Computed values

HSE06 predicts that a Si atom (bonded to 2 N at 1.72 to 1.75 Å and 1 Si at 2.29 Å; 1.4 Å from the defect's centre; 4.4 Å into the amorphous Si3N4 from the interface at the Ga face (0001) of GaN) at an N vacancy (charge 0; spin moment 1 μB; 5.1 Å into the amorphous Si3N4 from the interface at the Ga face (0001) of GaN) in a stack of Si3N4 on polar GaN surfaces (remark: one small model of the interface; includes a wider rearrangement of the stack; atoms move off their sites; a lower structure may be missing) has an IAO atomic charge of silicon in the electronic ground state of 0.64 e.
HSE06 gives a Si atom (bonded to 4 Si at 2.35 to 2.42 Å; 1.3 Å from the defect's centre; 0.5 Å into the Si0.75Ge0.25 from the interface) at an O vacancy (charge 0; 0.6 Å into the amorphous SiO2 from the interface) in a stack of SiO2 on Si0.75Ge0.25(110) biaxially strained to the Si lattice constant (remark: one small model of the interface) an IAO atomic charge of silicon in the electronic ground state of -0.18 e.
HSE06 predicts that a Si atom (bonded to 4 Si at 2.37 to 2.54 Å; 1.4 Å from the defect's centre; 0.3 Å into the Si from the interface) at an O vacancy (charge 0; 0.9 Å into the amorphous SiO2 from the interface) in a stack of SiO2 on (110)-oriented Si (remark: one small model of the interface) has an IAO atomic charge of silicon in the electronic ground state of -0.13 e.
HSE06 gives a Si atom (bonded to 4 O at 1.59 to 1.64 Å; 2.9 Å from the defect's centre; 1.2 Å into the amorphous SiO2 from the SiO2/HfO2 interface nearest the channel's upper face) at an O vacancy (charge +2; 0.9 Å into the amorphous SiO2 from the SiO2/HfO2 interface nearest the channel's upper face) in a stack of (001) silicon with HfO2 over an interlayer of SiO2 (remark: one small model of the interface; includes a wider rearrangement of the stack; atoms move off their sites; a lower structure may be missing) an IAO atomic charge of silicon in the electronic ground state of 1.80 e.
HSE06 predicts that a Si atom (bonded to 4 O at 1.58 to 1.69 Å; 2.3 Å from the defect's centre; 2.4 Å into the amorphous SiO2 from the interface at the N face (000-1) of GaN) at interstitial H (charge +1; 3.4 Å into the amorphous SiO2 from the interface at the N face (000-1) of GaN) in a stack of SiO2 on polar GaN surfaces (remark: one small model of the interface) has an IAO atomic charge of silicon in the electronic ground state of 1.80 e.
HSE06 gives a Si atom (bonded to 4 N at 1.65 to 1.86 Å; 3.3 Å from the defect's centre; 5.1 Å into the amorphous Si3N4 from the interface at the metal face (0001) of Al0.25Ga0.75N) at interstitial H (charge +1; 4.7 Å into the amorphous Si3N4 from the interface at the N face (000-1) of Al0.25Ga0.75N) in a stack of Si3N4 on polar Al0.25Ga0.75N surfaces (remark: one small model of the interface) an IAO atomic charge of silicon in the electronic ground state of 1.48 e.
HSE06 gives a Si atom (bonded to 4 O at 1.57 to 1.71 Å; 2.6 Å from the defect's centre; 0.5 Å into the amorphous Hf0.5Zr0.5O2 from the SiO2/Hf0.5Zr0.5O2 interface nearest the channel's lower face) at an O vacancy (charge +2; 1.7 Å into the amorphous SiO2 from the SiO2/Hf0.5Zr0.5O2 interface nearest the channel's lower face) in a stack of (001) silicon with Hf0.5Zr0.5O2 over an interlayer of SiO2 (remark: one small model of the interface) an IAO atomic charge of silicon in the electronic ground state of 1.75 e.
HSE06 predicts that a Si atom (bonded to 4 C at 1.85 to 1.93 Å; 1.8 Å from the defect's centre; 1.4 Å into the 4H-SiC from the interface at the C face (000-1) of 4H-SiC) at a C dangling bond (backed by three Si) (charge 0; spin moment 1 μB; 1.0 Å into the 4H-SiC from the interface at the C face (000-1) of 4H-SiC) in a stack of SiO2/4H-SiC structure (polar faces) after nitridation (remark: one small model of the interface) has an IAO atomic charge of silicon in the electronic ground state of 1.05 e.
HSE06 predicts that a Si atom (bonded to 2 O at 1.63 to 1.64 Å and 2 Si at 2.32 to 2.36 Å; 5.8 Å from the defect's centre; 0.5 Å into the Si from the Si/SiO2 interface at the channel's upper face) at interstitial H (charge -1; 2.8 Å into the amorphous SiO2 from the Si/SiO2 interface at the channel's upper face) in a stack of (001) silicon with ZrO2 over an interlayer of SiO2 (remark: one small model of the interface; atoms move off their sites) has an IAO atomic charge of silicon in the electronic ground state of 1.07 e.